Relaxed structures from a DFT study of interstitial O near the interface of SiO2 on Si0.75Ge0.25(001) strained to Si

They can include metastable forms and reference structures, such as a clean host or a free molecule. Learned potentials proposed many of the starting structures, and made any amorphous part.

A periodic cell (Ge20H6O70Si113), relaxed in r2SCAN:
209
Lattice="10.8886 0 0 0 10.8886 0 0.5327 0.1803 30.2467" pbc="T T T"
O 2.783 8.234 0.166
O 8.304 2.738 0.252
Si 1.208 1.417 0.562
Si 4.353 4.131 0.631
Si 1.623 7.142 0.605
Si 9.014 9.117 0.646
Si 3.9 9.353 0.647
Si 7.344 7.397 0.729
Si 7.221 1.594 0.753
Si 9.406 3.826 0.83
Si 2.782 0.227 1.799
Si 10.85 8.278 1.842
Si 2.8 5.446 1.871
Si 5.656 2.791 2.045
Si 8.294 5.574 1.952
Si 5.525 8.209 1.99
Si 8.252 10.856 2.066
Si 10.914 2.655 2.154
Si 1.262 9.809 3.043
Si 4.186 1.418 3.304
Si 1.495 4.083 3.319
Si 4.319 6.642 3.307
Si 9.696 6.857 3.35
Si 7.046 4.118 3.378
Si 6.844 9.551 3.412
Si 9.605 1.281 3.478
O 2.348 8.746 3.644
Si 2.875 2.769 4.709
Ge 0.142 5.442 4.741
Si 8.295 8.194 4.713
Si 8.335 2.739 4.766
Ge 5.63 5.352 4.784
Si 3.114 7.944 4.83
Ge 0.11 10.845 4.816
Ge 5.486 10.906 4.776
Ge 1.54 1.378 6.141
Ge 6.938 1.394 6.158
Si 4.209 4.047 6.176
Si 9.687 4.056 6.163
Ge 1.556 6.778 6.188
Ge 6.982 6.823 6.163
Si 4.232 9.478 6.215
Si 9.633 9.467 6.178
Si 0.151 2.715 7.549
Si 8.338 5.412 7.531
Si 0.138 8.146 7.537
Si 2.86 10.853 7.539
Si 8.311 10.872 7.537
Si 5.569 2.729 7.561
Si 2.892 5.399 7.583
Si 5.609 8.17 7.581
Si 4.204 1.357 8.883
Si 9.654 1.363 8.908
Si 1.535 4.029 8.922
Si 6.968 4.07 8.903
Si 4.227 6.812 8.928
Si 9.68 6.779 8.891
Si 1.495 9.502 8.899
Si 6.968 9.522 8.926
Si 8.334 8.145 10.245
Si 2.905 2.709 10.294
Si 8.319 2.734 10.296
Ge 5.596 5.421 10.305
Ge 11.029 5.387 10.281
Si 2.869 8.187 10.286
Ge 5.547 10.889 10.281
Ge 11.009 10.853 10.298
Ge 1.549 1.351 11.697
Ge 6.91 1.405 11.709
Si 4.239 4.052 11.707
Si 9.674 4.051 11.712
Ge 1.535 6.777 11.686
Ge 6.998 6.818 11.711
Si 9.624 9.464 11.663
Si 4.185 9.551 11.695
Si 10.96 8.091 13.021
Si 5.574 8.222 13.01
Si 8.241 10.812 12.995
Si 11.056 2.707 13.06
Si 2.931 5.418 13.08
Si 8.354 5.418 13.11
Si 2.877 10.887 13.149
Si 5.558 2.77 13.173
Si 9.62 1.279 14.26
Si 1.437 9.416 14.331
Si 1.57 4.048 14.421
Si 4.284 6.874 14.385
Si 6.897 9.519 14.438
Si 6.994 4.125 14.518
Si 9.665 6.791 14.51
Si 4.201 1.411 14.569
Si 10.913 10.743 15.594
Si 8.391 2.642 15.714
Si 2.819 8.145 15.715
Ge 11.107 5.405 15.831
Si 8.289 8.212 15.813
Ge 5.785 5.732 15.855
Ge 5.597 10.912 15.913
Si 3.041 2.964 15.955
O 1.089 0.888 16.296
Si 10.092 3.611 16.994
Si 4.221 4.594 17.094
Si 1.828 6.567 17.143
Si 3.968 9.61 17.094
Si 9.435 9.751 17.106
Si 7.315 1.155 17.165
Si 0.826 1.998 17.448
O 2.335 2.613 17.456
Ge 6.95 7.18 17.508
O 3.04 5.595 17.667
O 8.383 10.897 17.663
H 3.037 10.535 17.799
O 5.032 3.97 18.36
H 9.664 3.977 18.356
O 10.011 8.965 18.428
O 6.821 2.007 18.468
O 1.119 7.209 18.461
Si 5.348 8.571 18.611
O 11.212 1.192 18.759
Si 6.337 3.407 19.12
O 7.563 4.478 19.157
O 9.602 6.42 19.208
Si 10.645 7.674 19.187
Si 8.018 6.034 19.388
O 5.934 9.87 19.452
O 4.757 7.544 19.757
Si 10.924 1.247 20.346
O 5.862 3.123 20.622
O 9.332 1.193 20.704
O 11.045 8.151 20.681
O 0.672 2.626 20.865
Si 5.632 10.432 20.947
O 4.641 0.815 21.011
O 7.739 6.346 20.971
O 0.704 10.796 20.983
O 3.258 3.008 21.21
Si 4.553 7.693 21.362
Si 4.708 2.371 21.461
O 1.578 4.995 21.607
Si 10.933 9.46 21.626
O 7.034 10.913 21.563
O 3.024 7.298 21.708
Si 8.589 0.278 21.831
Si 1.779 3.376 21.763
O 4.922 9.222 21.771
O 9.352 9.739 21.873
O 5.506 6.696 22.192
Si 7.003 6.136 22.406
Si 2.316 6.1 22.532
O 6.974 4.578 22.869
O 5.18 2.562 23.001
O 0.783 9.19 23.029
O 8.718 1.012 23.257
O 1.52 2.846 23.265
O 3.463 5.273 23.321
O 1.326 6.709 23.647
O 7.685 6.998 23.596
Si 6.181 3.533 23.832
H 1.96 3.264 24.013
Si 0.652 8.074 24.186
O 10.004 7.758 24.475
Si 8.066 1.237 24.71
O 7.178 2.59 24.68
O 5.32 4.404 24.894
Si 3.898 5.159 24.864
Si 8.563 7.248 24.93
O 7.167 10.825 25.119
O 2.719 4.253 25.52
O 4.014 6.618 25.535
O 1.339 8.605 25.531
O 9.299 1.468 25.728
O 8.693 5.846 25.745
O 7.948 8.402 25.895
O 5.427 8.851 25.949
Si 6.869 9.588 26.136
H 2.788 10.612 26.063
O 0.735 2.727 26.343
Si 4.524 7.685 26.645
Si 2.12 9.454 26.664
Si 10.136 2.276 26.839
Si 2.009 3.601 26.814
O 9.342 3.648 27.197
Si 8.95 5.225 27.218
O 3.238 8.434 27.292
O 3.095 2.646 27.528
O 6.918 10.23 27.628
O 5.287 4.142 27.658
O 5.372 6.832 27.741
O 1.598 4.803 27.802
O 1.071 9.986 27.781
O 10.165 6.073 27.913
O 5.299 1.438 28.009
O 10.334 1.237 28.069
O 7.585 5.382 28.063
Si 4.524 2.833 28.254
Si 5.999 5.452 28.324
Si 6.143 0.245 28.723
Si 0.561 5.564 28.775
Si 10.973 10.805 28.769
O 9.829 9.797 29.332
O 1.391 6.744 29.504
H 7.557 7.312 29.556
O 5.157 10.154 29.556
O 7.211 0.983 29.677
H 2.086 2.54 29.74
O 4.328 3.152 29.837
O 10.874 4.501 29.836
O 5.726 5.373 29.928
O 0.88 0.387 30.095

A periodic cell (Ge20H6O70Si113, charge +1, net moment 1 μB), relaxed in r2SCAN:
209
Lattice="10.8886 0 0 0 10.8886 0 0.5327 0.1803 30.2467" pbc="T T T"
O 2.849 8.17 0.148
O 8.353 2.687 0.245
Si 4.448 3.982 0.533
Si 1.701 7.066 0.583
Si 7.597 7.366 0.638
Si 3.971 9.291 0.609
Si 1.35 1.308 0.72
Si 7.272 1.535 0.725
Si 9.249 9.101 0.713
Si 9.478 3.754 0.813
Si 2.849 5.258 1.699
Si 5.711 8.127 1.784
Si 8.371 5.521 1.935
Si 2.854 0.021 1.988
Si 5.718 2.735 2.045
Si 0.16 8.204 1.991
Si 8.304 10.812 2.069
Si 0.058 2.589 2.187
Si 4.413 6.544 2.956
Si 4.232 1.399 3.321
Si 1.525 4.065 3.294
Si 7.03 4.148 3.357
Si 9.721 6.815 3.362
Si 6.849 9.495 3.357
Si 1.363 9.692 3.376
Si 9.548 1.316 3.499
O 3.414 7.624 3.659
Si 2.881 2.757 4.711
Ge 5.563 5.421 4.707
Si 8.303 8.186 4.706
Si 8.29 2.783 4.784
Ge 0.168 5.428 4.752
Si 2.64 8.42 4.845
Ge 5.514 10.882 4.769
Ge 10.916 10.915 4.873
Si 4.18 4.103 6.134
Ge 6.92 6.857 6.122
Ge 1.496 1.433 6.158
Ge 6.908 1.414 6.16
Si 9.661 4.09 6.163
Ge 1.469 6.866 6.198
Si 9.575 9.498 6.201
Si 4.139 9.585 6.216
Si 5.525 2.775 7.547
Si 2.861 5.471 7.548
Si 8.285 5.455 7.519
Si 5.525 8.209 7.54
Si 2.817 0.051 7.589
Si 10.998 2.762 7.575
Si 10.947 8.18 7.587
Si 8.263 10.907 7.563
Si 4.161 1.439 8.903
Si 9.62 1.393 8.92
Si 1.501 4.102 8.902
Si 6.934 4.099 8.891
Si 4.189 6.85 8.919
Si 9.599 6.815 8.912
Si 1.453 9.541 8.907
Si 6.889 9.555 8.906
Si 2.858 2.781 10.311
Si 8.279 2.766 10.306
Ge 10.982 5.431 10.288
Ge 5.56 5.455 10.303
Si 2.83 8.219 10.295
Si 8.256 8.186 10.257
Ge 5.497 10.935 10.287
Ge 10.973 10.886 10.32
Ge 1.512 1.395 11.699
Ge 6.869 1.438 11.713
Si 4.205 4.1 11.719
Si 9.637 4.083 11.714
Ge 1.494 6.813 11.689
Ge 6.948 6.847 11.722
Si 9.573 9.496 11.664
Si 4.143 9.588 11.697
Si 10.917 8.123 13.028
Si 5.531 8.255 13.024
Si 8.199 10.845 13.008
Si 11.016 2.738 13.075
Si 8.317 5.447 13.119
Si 2.891 5.458 13.097
Si 5.52 2.801 13.186
Si 2.837 10.924 13.157
Si 9.581 1.308 14.27
Si 1.402 9.447 14.331
Si 1.536 4.074 14.427
Si 4.246 6.908 14.398
Si 6.861 9.545 14.449
Si 6.961 4.15 14.525
Si 9.632 6.815 14.517
Si 4.167 1.435 14.578
Si 10.879 10.769 15.604
Si 8.358 2.668 15.732
Si 2.786 8.181 15.725
Ge 11.073 5.425 15.842
Si 8.261 8.238 15.822
Ge 5.755 5.758 15.861
Ge 5.559 10.931 15.929
Si 3.01 2.989 15.967
O 1.06 0.922 16.283
Si 10.064 3.631 17.01
Si 4.195 4.617 17.103
Si 1.801 6.591 17.141
Si 3.941 9.626 17.122
Si 9.409 9.772 17.123
Si 7.281 1.172 17.176
Si 0.797 2.013 17.457
O 2.305 2.634 17.462
Ge 6.934 7.189 17.51
O 3.014 5.621 17.662
O 8.352 10.916 17.666
H 3.012 10.553 17.828
O 5.003 3.989 18.364
H 9.642 3.994 18.373
O 9.981 8.98 18.439
O 6.781 2.018 18.474
O 1.097 7.238 18.451
Si 5.335 8.57 18.625
O 11.184 1.187 18.752
Si 6.303 3.419 19.13
O 7.535 4.484 19.146
O 9.585 6.425 19.181
Si 10.622 7.683 19.188
Si 8.007 6.032 19.385
O 5.935 9.861 19.46
O 4.767 7.526 19.762
Si 10.919 1.23 20.348
O 5.832 3.133 20.628
O 9.332 1.17 20.718
O 11.034 8.136 20.68
O 0.673 2.607 20.858
O 4.66 0.793 21.026
O 7.749 6.338 20.968
Si 5.646 10.408 20.967
O 0.711 10.777 20.965
O 3.251 2.958 21.264
Si 4.569 7.662 21.373
Si 4.714 2.346 21.487
O 1.587 4.969 21.598
Si 10.951 9.445 21.629
O 7.05 10.878 21.581
O 3.042 7.265 21.711
Si 1.766 3.35 21.78
O 4.94 9.191 21.781
Si 8.602 0.254 21.853
O 9.375 9.722 21.9
O 5.523 6.656 22.195
Si 7.024 6.103 22.406
Si 2.331 6.064 22.529
O 7.02 4.54 22.856
O 5.226 2.523 23.015
O 0.834 9.168 23.012
O 8.734 0.987 23.277
O 1.463 2.841 23.28
O 3.473 5.226 23.314
O 1.348 6.677 23.647
O 7.707 6.965 23.594
Si 6.231 3.502 23.832
H 1.928 3.23 24.028
Si 0.687 8.053 24.17
O 10.031 7.758 24.44
Si 8.105 1.21 24.738
O 7.217 2.565 24.704
Si 3.936 5.127 24.848
O 5.368 4.395 24.872
Si 8.611 7.212 24.911
O 7.219 10.795 25.172
O 2.781 4.211 25.534
O 4.046 6.59 25.511
O 1.372 8.578 25.518
O 9.351 1.43 25.744
O 8.78 5.802 25.709
O 7.994 8.342 25.902
O 5.476 8.81 25.934
H 2.879 10.563 25.989
Si 6.921 9.529 26.149
O 0.786 2.708 26.36
Si 4.563 7.649 26.622
Si 2.189 9.432 26.618
Si 10.19 2.244 26.847
Si 2.069 3.568 26.829
O 9.383 3.608 27.201
Si 9.003 5.185 27.186
O 3.285 8.405 27.273
O 3.139 2.59 27.545
O 5.327 4.102 27.583
O 5.399 6.79 27.728
O 1.163 10.005 27.735
O 6.966 10.108 27.673
O 5.416 1.372 27.822
O 1.678 4.778 27.824
O 10.212 6.021 27.906
O 7.625 5.358 28.007
O 10.398 1.221 28.094
Si 4.628 2.745 28.146
Si 6.04 5.402 28.266
Si 6.174 0.21 28.674
Si 0.606 5.528 28.768
Si 11.113 10.814 28.763
O 10.025 9.79 29.404
O 1.372 6.746 29.516
H 7.881 7.278 29.451
O 5.095 10.234 29.531
O 7.217 0.961 29.654
O 4.567 2.949 29.755
O 10.946 4.444 29.831
O 5.79 5.283 29.875
O 1.084 0.405 30.042
H 2.423 2.522 30.076

A periodic cell (Ge20H6O70Si113), relaxed in r2SCAN:
209
Lattice="10.8886 0 0 0 10.8886 0 0.5327 0.1803 30.2467" pbc="T T T"
O 8.294 2.732 0.217
O 2.881 8.16 0.19
Si 3.946 9.385 0.539
Si 4.413 4.111 0.632
Si 1.687 7.089 0.616
Si 7.672 7.466 0.583
Si 9.301 9.177 0.724
Si 1.337 1.353 0.757
Si 7.239 1.574 0.753
Si 9.411 3.79 0.833
Si 5.803 8.366 1.645
Si 2.694 5.281 1.836
Si 8.308 5.575 1.938
Si 2.845 0.043 1.985
Si 0.165 8.219 1.995
Si 5.691 2.78 2.065
Si 8.328 10.869 2.07
Si 10.855 2.564 2.19
O 5.094 7.035 2.278
Si 4.228 1.404 3.334
Si 1.419 3.983 3.328
Si 6.982 4.188 3.397
Si 4.006 6.508 3.381
Si 9.713 6.811 3.359
Si 1.507 9.56 3.372
Si 6.892 9.559 3.355
Si 9.577 1.262 3.552
Si 2.85 2.72 4.722
Si 2.863 8.143 4.682
Si 8.283 8.164 4.688
Si 8.283 2.764 4.784
Ge 5.476 5.346 4.837
Ge 0.116 5.388 4.757
Ge 0.109 10.798 4.85
Ge 5.521 10.88 4.764
Ge 1.519 6.795 6.142
Ge 6.918 6.816 6.133
Si 4.169 9.473 6.139
Ge 1.502 1.361 6.167
Ge 6.918 1.385 6.174
Si 4.156 3.985 6.228
Si 9.645 4.044 6.189
Si 9.593 9.44 6.189
Si 8.281 5.412 7.522
Si 10.985 8.117 7.538
Si 5.543 8.171 7.537
Si 2.841 10.837 7.532
Si 8.287 10.862 7.543
Si 5.533 2.684 7.592
Si 11.002 2.705 7.565
Si 2.852 5.412 7.563
Si 4.167 1.326 8.904
Si 9.628 1.345 8.92
Si 1.496 4.042 8.913
Si 6.934 4.054 8.903
Si 4.197 6.804 8.915
Si 9.632 6.761 8.892
Si 1.468 9.48 8.887
Si 6.911 9.513 8.902
Si 8.286 8.139 10.229
Si 2.869 2.709 10.284
Si 8.289 2.721 10.297
Ge 5.562 5.411 10.297
Ge 10.985 5.376 10.285
Si 2.84 8.171 10.281
Ge 10.989 10.833 10.296
Ge 5.515 10.867 10.293
Ge 1.52 1.343 11.691
Ge 6.88 1.392 11.709
Si 4.208 4.042 11.702
Si 9.642 4.035 11.717
Ge 1.502 6.765 11.68
Ge 6.966 6.806 11.704
Si 9.589 9.449 11.651
Si 4.153 9.53 11.7
Si 10.929 8.081 13.014
Si 5.547 8.205 13.012
Si 8.215 10.801 12.991
Si 11.029 2.692 13.059
Si 2.901 5.408 13.076
Si 8.324 5.408 13.107
Si 2.849 10.878 13.145
Si 5.528 2.76 13.17
Si 9.595 1.263 14.259
Si 1.41 9.406 14.325
Si 1.545 4.035 14.417
Si 4.26 6.857 14.384
Si 6.871 9.507 14.435
Si 6.966 4.113 14.514
Si 9.639 6.779 14.506
Si 4.176 1.397 14.568
Si 10.89 10.732 15.594
Si 8.367 2.63 15.709
Si 2.8 8.136 15.709
Ge 11.083 5.393 15.826
Si 8.268 8.204 15.809
Si 3.022 2.956 15.949
Ge 5.764 5.72 15.857
Ge 5.573 10.899 15.914
O 1.069 0.876 16.293
Si 10.069 3.598 16.988
Si 4.203 4.582 17.095
Si 1.81 6.555 17.13
Si 3.948 9.595 17.101
Si 9.413 9.741 17.104
Si 7.293 1.145 17.162
Si 0.807 1.99 17.441
O 2.315 2.606 17.45
Ge 6.933 7.171 17.505
O 3.02 5.584 17.662
O 8.362 10.887 17.661
H 3.014 10.521 17.802
O 5.009 3.959 18.365
H 9.639 3.96 18.351
O 1.104 7.205 18.446
O 9.989 8.954 18.426
O 6.803 2.001 18.464
Si 5.337 8.559 18.617
O 11.204 1.191 18.759
Si 6.319 3.399 19.12
O 7.542 4.473 19.156
O 9.592 6.403 19.189
Si 10.63 7.661 19.175
Si 8.008 6.026 19.382
O 5.932 9.855 19.459
O 4.759 7.528 19.767
Si 10.927 1.231 20.347
O 5.855 3.112 20.624
O 9.337 1.177 20.708
O 11.036 8.128 20.669
O 0.681 2.6 20.884
O 4.654 0.793 21.029
O 7.748 6.347 20.967
Si 5.644 10.411 20.959
O 0.707 10.772 20.965
O 3.266 2.971 21.251
Si 4.565 7.672 21.374
Si 4.724 2.348 21.48
O 1.602 4.968 21.612
Si 10.938 9.438 21.613
O 7.046 10.894 21.574
O 3.039 7.276 21.726
Si 8.601 0.261 21.838
Si 1.785 3.35 21.786
O 4.938 9.2 21.784
O 9.36 9.72 21.875
O 5.522 6.675 22.202
Si 7.024 6.127 22.407
Si 2.33 6.073 22.544
O 7.009 4.566 22.857
O 5.223 2.54 23.012
O 0.801 9.164 23.006
O 8.749 0.995 23.262
O 1.509 2.841 23.292
O 3.474 5.258 23.35
O 1.318 6.676 23.64
O 7.705 6.987 23.601
Si 6.223 3.523 23.829
H 1.962 3.25 24.037
Si 0.669 8.055 24.17
O 10.021 7.763 24.482
Si 8.114 1.24 24.718
O 7.232 2.595 24.68
O 5.364 4.397 24.886
Si 3.942 5.15 24.884
Si 8.582 7.247 24.937
O 7.21 10.837 25.141
O 1.389 8.586 25.494
O 2.78 4.244 25.565
O 4.073 6.609 25.552
O 9.351 1.471 25.731
O 8.713 5.851 25.761
O 7.97 8.402 25.903
O 5.455 8.867 25.917
H 2.889 10.583 25.93
Si 6.896 9.593 26.139
O 0.771 2.754 26.358
Si 4.566 7.706 26.637
Si 2.189 9.472 26.582
Si 10.173 2.293 26.845
Si 2.045 3.613 26.856
O 9.354 3.649 27.2
Si 8.959 5.223 27.233
O 3.274 8.454 27.267
O 3.107 2.652 27.605
O 5.236 4.246 27.629
O 6.92 10.213 27.644
O 1.143 10.073 27.657
O 1.624 4.823 27.83
O 5.428 6.907 27.764
O 5.438 1.54 27.86
O 10.171 6.057 27.946
O 10.381 1.273 28.089
O 7.588 5.372 28.072
Si 4.589 2.871 28.213
Si 6.005 5.502 28.336
Si 6.122 0.3 28.663
Si 11.146 10.882 28.735
Si 0.574 5.566 28.805
H 8.025 7.364 29.388
O 10.09 9.861 29.414
O 4.961 10.329 29.411
O 1.377 6.774 29.525
O 7.16 0.939 29.72
O 4.525 3.097 29.814
O 1.197 0.488 29.941
O 10.916 4.486 29.872
O 5.729 5.412 29.939
H 2.451 2.63 30.222

A periodic cell (Ge20H6O70Si113, charge -2), relaxed in r2SCAN:
209
Lattice="10.8886 0 0 0 10.8886 0 0.5327 0.1803 30.2467" pbc="T T T"
O 8.326 2.726 0.251
Si 3.902 9.319 0.526
Si 4.4 4.012 0.617
Si 1.269 1.3 0.748
Si 1.743 7.196 0.68
Si 9.043 9.112 0.722
Si 7.245 1.584 0.769
Si 7.383 7.374 0.754
Si 9.431 3.803 0.859
Si 2.784 5.288 1.736
Si 2.82 0.02 1.943
Si 5.516 8.2 1.912
Si 10.867 8.216 1.867
Si 8.281 5.532 1.977
Si 5.689 2.753 2.081
Si 8.249 10.852 2.097
Si 10.89 2.599 2.209
O 2.532 7.854 2.309
Si 3.902 6.932 3.112
Si 1.632 9.283 3.2
Si 4.193 1.384 3.316
Si 1.502 4.046 3.295
Si 9.674 6.835 3.348
Si 6.966 4.172 3.419
Si 6.808 9.53 3.387
Si 9.601 1.235 3.542
Ge 5.423 5.545 4.62
Si 2.871 2.754 4.713
Ge 0.153 5.441 4.719
Si 8.275 8.195 4.709
Ge 0.213 10.723 4.712
Si 8.306 2.761 4.761
Ge 5.493 10.902 4.792
Si 2.914 8.211 4.867
Ge 1.482 1.365 6.108
Si 4.213 4.111 6.112
Si 9.669 4.08 6.149
Ge 6.899 6.819 6.103
Si 9.628 9.516 6.141
Ge 6.923 1.419 6.165
Ge 1.51 6.83 6.181
Si 4.191 9.553 6.259
Si 0.132 2.732 7.528
Si 5.53 2.773 7.53
Si 2.87 5.428 7.539
Si 8.293 5.449 7.491
Si 10.965 8.171 7.532
Si 8.297 10.888 7.523
Si 5.581 8.193 7.559
Si 2.826 10.925 7.563
Si 4.181 1.415 8.887
Si 9.635 1.382 8.893
Si 1.512 4.062 8.892
Si 6.948 4.09 8.876
Si 4.199 6.834 8.904
Si 9.63 6.799 8.88
Si 1.467 9.52 8.882
Si 6.941 9.544 8.908
Si 8.3 8.169 10.239
Si 2.878 2.756 10.29
Si 8.297 2.754 10.275
Ge 5.571 5.441 10.281
Ge 10.998 5.409 10.258
Si 2.844 8.206 10.269
Ge 5.521 10.916 10.263
Ge 10.986 10.87 10.287
Ge 1.527 1.373 11.681
Ge 6.889 1.423 11.694
Si 4.219 4.084 11.702
Si 9.652 4.069 11.695
Ge 1.507 6.796 11.667
Ge 6.967 6.835 11.698
Si 9.601 9.483 11.654
Si 4.162 9.574 11.677
Si 11.033 2.724 13.046
Si 10.939 8.11 13.011
Si 5.548 8.242 12.997
Si 8.221 10.833 12.988
Si 2.907 5.445 13.072
Si 8.331 5.434 13.093
Si 2.855 10.907 13.135
Si 5.535 2.788 13.161
Si 9.604 1.295 14.256
Si 1.418 9.436 14.321
Si 1.55 4.062 14.407
Si 4.261 6.898 14.377
Si 6.874 9.533 14.428
Si 6.976 4.137 14.503
Si 9.643 6.804 14.496
Si 4.181 1.425 14.559
Si 10.893 10.755 15.589
Si 8.371 2.656 15.708
Si 2.801 8.168 15.712
Ge 11.087 5.417 15.819
Ge 5.765 5.743 15.84
Si 8.267 8.221 15.804
Si 3.021 2.979 15.941
Ge 5.577 10.924 15.907
O 1.07 0.881 16.32
Si 10.074 3.623 16.986
Si 4.204 4.607 17.078
Si 1.812 6.577 17.124
Si 3.958 9.619 17.102
Si 9.413 9.757 17.093
Si 7.298 1.164 17.154
Si 0.809 2.014 17.447
O 2.317 2.631 17.45
Ge 6.936 7.179 17.501
O 3.025 5.607 17.66
O 8.367 10.907 17.662
H 3.038 10.538 17.831
O 5.011 3.98 18.352
H 9.652 3.984 18.353
O 1.103 7.214 18.449
O 9.991 8.971 18.423
O 6.801 2.01 18.465
Si 5.343 8.565 18.608
O 11.211 1.231 18.781
Si 6.312 3.41 19.111
O 7.54 4.478 19.163
O 9.587 6.422 19.2
Si 10.628 7.677 19.17
Si 8.003 6.034 19.387
O 5.948 9.849 19.465
O 4.751 7.538 19.759
Si 10.918 1.248 20.362
O 5.83 3.119 20.611
O 9.325 1.182 20.713
O 11.039 8.143 20.665
O 0.657 2.612 20.927
O 4.645 0.79 21.007
O 7.752 6.33 20.981
Si 5.641 10.41 20.957
O 0.698 10.786 20.977
O 3.246 2.965 21.247
Si 4.562 7.67 21.367
Si 4.708 2.344 21.468
O 1.588 4.974 21.644
Si 10.933 9.445 21.619
O 7.035 10.902 21.583
O 3.037 7.271 21.722
Si 8.594 0.263 21.845
Si 1.778 3.356 21.815
O 4.933 9.199 21.782
O 9.351 9.72 21.866
O 5.517 6.666 22.184
Si 7.011 6.103 22.414
Si 2.336 6.079 22.564
O 6.981 4.539 22.854
O 5.207 2.514 22.998
O 0.796 9.171 23.011
O 8.752 0.986 23.269
O 1.528 2.837 23.32
O 3.479 5.247 23.349
O 7.677 6.948 23.619
O 1.354 6.705 23.671
Si 6.202 3.492 23.833
H 1.952 3.262 24.075
Si 0.654 8.068 24.187
O 10 7.736 24.41
Si 8.11 1.212 24.733
O 7.209 2.557 24.672
O 5.335 4.355 24.885
Si 3.925 5.133 24.895
Si 8.587 7.208 24.939
O 7.219 10.793 25.127
O 4.089 6.6 25.528
O 1.303 8.622 25.531
O 2.737 4.25 25.558
O 9.346 1.459 25.733
O 8.761 5.817 25.751
O 7.987 8.37 25.898
O 5.472 8.842 25.975
H 2.783 10.598 26.061
Si 6.92 9.564 26.165
O 0.769 2.716 26.382
Si 4.558 7.673 26.661
Si 2.117 9.443 26.675
Si 10.17 2.256 26.877
Si 2.042 3.588 26.874
O 9.356 3.62 27.208
Si 8.998 5.206 27.247
O 3.241 8.407 27.236
O 3.143 2.611 27.532
O 5.292 4.161 27.609
O 7.009 10.209 27.643
O 5.433 1.446 27.834
O 5.398 6.828 27.763
O 1.073 9.973 27.784
O 1.639 4.777 27.862
O 10.214 6.039 27.929
O 7.605 5.376 28.038
O 10.351 1.207 28.09
Si 4.612 2.795 28.191
Si 6.021 5.434 28.334
Si 6.188 0.27 28.684
Si 0.619 5.589 28.846
Si 11.008 10.788 28.818
O 9.869 9.795 29.396
O 1.424 6.785 29.518
O 5.116 10.243 29.455
H 7.628 7.289 29.571
O 7.217 1.013 29.668
O 4.511 3.002 29.784
O 10.903 4.497 29.872
O 5.758 5.296 29.923
H 2.336 2.457 30.033
O 0.958 0.389 30.093
O 3.344 8.426 30.133
